Mg₂Ge₂S₃Te₃ [No. 8] | HSE03 | calculated band-gap energy: 0.00 eV
Ti₅Ru₄Cu(1 1 0) [No. 83], t_film = 14.4 Å | r2SCAN | calculated band-gap energy: 0.00 eV
CsHgBiF₆(11-20) [No. 149], t_film = 6.2 Å | HSE06 | calculated band-gap energy: 5.61 eV
LiCu2AgCl4 [I-4] | r2SCAN | calculated band-gap energy: 1.35 eV
Pd₁₀CdNi [No. 12] | PBEsol+DMFT | calculated band-gap energy: 0.00 eV
Mg₂STe(11-20) [No. 160], t_film = 10.6 Å | PBEsol | calculated band-gap energy: 2.16 eV
Nb₂C [No. 164] | PBEsol+DMFT | calculated band-gap energy: 0.00 eV; vs measured: NbC0.5 (alloy, orthorhombic): band gap 0 eV (a metal, no gap)
CeC₂, (110) slab, ~10 Å thick, outermost Ce replaced by Sr | vdW-DF2 | calculated band-gap energy: 0.00 eV